| Crystal | Symmetry | Case | Method | Electron work function [eV] |
|---|---|---|---|---|
| Co3CuN | Pm-3m | (111) surface | DFT-r2SCAN | 5.3 |
| Sr2LaO3 (130) surface | Immm | - | DFT-r2SCAN | 3.0 |
| HfZrCu (111) surface | C2/m | - | DFT-r2SCAN | 3.6 |
| V2C (111) surface | P42/mnm | - | DFT-r2SCAN | 4.7 |
| Na2YO2 (0001) surface | P-3m1 | - | r2SCAN+rVV10 | 3.6 |
| Ag3In8Ga (110) surface | P422 | - | DFT-r2SCAN | 4.2 |
| AcBeSi (11-24) surface | P63/mmc | - | DFT-r2SCAN | 3.1 |
| alpha-Rh2As (110) surface | - | - | DFT-r2SCAN | 4.7 |
| Sc2ReAl | Fm-3m | (111) surface | DFT-r2SCAN | 3.5 |
| CrTc2C2 (10-11) surface | P63/mmc | non-spin-polarized | DFT-r2SCAN | 4.8 |
| SrOs3RhB4 (1-10) surface | P-1 | - | DFT-r2SCAN | 2.6 |
| ZrTi3 | Pmmn | (211) surface | DFT-r2SCAN | 3.9 |
| LiCu2Sn | Fm-3m | (111) surface | DFT-r2SCAN | 3.2 |
| B20 MnSi | P213 | (100) surface | DFT-r2SCAN | 4.4 |
| Li6Pd5As (30-1) surface | C2/m | - | DFT-r2SCAN | 4.0 |
| ZrNb5C5 (201) surface | C2/m | - | DFT-r2SCAN | 3.3 |
| ZrCr2 (310) surface | I41/amd | - | DFT-r2SCAN | 3.7 |
| CuAl2-type Ta2Ni (310) surface | - | non-spin-polarized | DFT-r2SCAN | 4.2 |
| SrMg2Si2 (103) surface | I4/mmm | - | DFT-r2SCAN | 3.5 |
| Ge2Te3 (10-12) surface | P-31m | - | DFT-r2SCAN | 4.8 |
| ZnIn (10-11) surface | P63/mmc | - | r2SCAN+rVV10 | 4.1 |
| MnRuSn (210) surface | Pnma | - | DFT-r2SCAN | 4.4 |
| FeCoB (111) surface | Fmmm | - | DFT-r2SCAN | 4.4 |
| Ta8MoGa2Sn (213) surface | P42/mmc | - | DFT-r2SCAN | 4.0 |
| Sc5SiTe5 (101) surface | C2/m | - | r2SCAN+rVV10 | 4.1 |
| Mn5Si3-type Zr5Si3 | P63/mcm | (10-12) surface | DFT-r2SCAN | 3.8 |
| Li3Pd2Tl4 (01-12) surface | P-3m1 | - | DFT-r2SCAN | 3.6 |
| TbReCo (010) surface | Cmcm | - | DFT-r2SCAN | 3.2 |
| MnCoZn2 | I4/mmm | (100) surface | DFT-r2SCAN | 4.2 |
| MnFeSi2 (10-2) surface | P21 | - | DFT-r2SCAN | 4.5 |
| Pt2TiO6 (201) surface | C2/m | - | r2SCAN+U | 6.6 |
| In2Te (112) surface | P4/nmm | - | r2SCAN+rVV10 | 4.2 |